Simulation summary

According to evGW@r2SCAN, NaBe4As3 (P4/mmm, #123) has a theoretical minimum direct band gap of 1.716 eV.
At the hybrid DFT (HSE06) level, tin(IV) oxide (P1, #1) shows a theoretical minimum direct band gap of 4.079 eV. Experiment gives SnO2 (rutile, P42/mnm) a band gap of 3.7 eV (0 K).
At the hybrid DFT (HSE06) level, AgScSO5 (C2/c) shows a theoretical minimum direct band gap of 4.340 eV.
At the hybrid DFT (HSE06) level, RbNaCdSnCl6 (R3, #146) shows a theoretical minimum direct band gap of 3.749 eV.
According to PBEsol+D3, disilicon hexabromide (R-3, #148) (under 4 GPa) has a theoretical minimum direct band gap of 3.963 eV.
According to hybrid DFT (HSE06), Ge3P4 (P-43m, #215) (at the lattice parameters of Si3P4) has a theoretical minimum direct band gap of 0.568 eV.
According to hybrid DFT (HSE06), BaCdBiF (P4/nmm, #129) has a theoretical minimum direct band gap of 0.796 eV.
According to HSEsol, Na2CuAsS4 (I-42m, #121) (at the lattice parameters of Na2CuSbS4) has a theoretical minimum direct band gap of 1.951 eV.
At the hybrid DFT (HSE06) level, Cu2SnS2Te (Imm2, #44) (under 12 GPa) shows a theoretical minimum direct band gap of 1.318 eV.
At the hybrid DFT (HSE06) level, TiSiC2 (P-4m2) (+2.4% uniaxial strain along [100]) shows a theoretical minimum direct band gap of 1.764 eV.
According to r2SCANh, Li2HgSnSSe3 (Cm, #8) has a theoretical minimum direct band gap of 1.887 eV.
According to HSE06+D3, YClBr2 (C2/m, #12) has a theoretical minimum direct band gap of 5.311 eV.
At the DFT (r2SCAN) level, In2Al3N5 (R3m, #160) (under 15 GPa) shows a theoretical minimum direct band gap of 1.521 eV.
At the DFT (r2SCAN) level, KAgO2 (C2/c, #15) (+1% equibiaxial strain in (001)) shows a theoretical minimum direct band gap of 1.843 eV.
At the hybrid DFT (HSE06) level, NaPtPS4 (I4/mcm) (at 1.5 GPa) shows a theoretical minimum direct band gap of 2.825 eV.
According to HSE06+D3, YPSe4 (P-1, #2) (under 1 GPa) has a theoretical minimum direct band gap of 2.110 eV.
According to DFT-PBEsol, RuAsSe (P2_1/c, #14) has a theoretical minimum direct band gap of 0.977 eV.
According to hybrid DFT (HSE06), zinc metatitanate (Cmc2_1, #36) (uniaxially strained by +3% along [010]) has a theoretical minimum direct band gap of 3.880 eV. Measurements on unstrained ZnTiO3 (R-3) find a band gap of 3.06 eV.
According to HSE06+D3(BJ), boron monoselenide (R-3m, #166) (+2% equibiaxial strain in (0001)) has a theoretical minimum direct band gap of 3.690 eV.
According to DFT-PBEsol, diyttrium trisulfide (P-3m1, #164) has a theoretical minimum direct band gap of 1.921 eV. In the lab, Y2S3 (monoclinic, P21/m) shows a band gap of 2.58 eV.
According to evGW@r2SCAN, PbCaS2 (R-3m, #166) has a theoretical minimum direct band gap of 2.849 eV.
At the AM05 level, actinium sesquioxide (P-3m1, #164) (under 4 GPa) shows a theoretical minimum direct band gap of 3.936 eV.
According to hybrid DFT (HSE06), Cd3Zn2S4Te (R3m) has a theoretical minimum direct band gap of 1.203 eV.
At the DFT (r2SCAN) level, HfTi2GeC4 (P3m1) (on the lattice of HfTi2SiC4) shows a theoretical minimum direct band gap of 1.218 eV.
At the r2SCANh level, boron monosulfide (Fmm2, #42) (at the lattice parameters of BSe) shows a theoretical minimum direct band gap of 3.543 eV.
At the mBJ level, MgCu2GeSeTe3 (Cm, #8) shows a theoretical minimum direct band gap of 0.582 eV.
According to DFT-PBEsol, LuGaSe2 (Pm, #6) has a theoretical minimum direct band gap of 0.286 eV.
At the DFT (LDA) level, germanium (Cmcm, #63) shows a theoretical minimum direct band gap of 0.292 eV.
According to DFT (r2SCAN), SrLiSb (P-6m2, #187) (at the lattice parameters of SrLiBi) has a theoretical minimum direct band gap of 1.360 eV.
According to hybrid DFT (HSE06), AcScF6 (R-3m, #166) (under 8 GPa) has a theoretical minimum direct band gap of 9.056 eV.
At the N12-SX level, AlB3SbAs3 (Pm, #6) shows a theoretical minimum direct band gap of 1.207 eV.
At the hybrid DFT (HSE06) level, NaCaLuH6 (P-6, #174) (-1.5% equibiaxial strain in (0001)) shows a theoretical minimum direct band gap of 4.810 eV.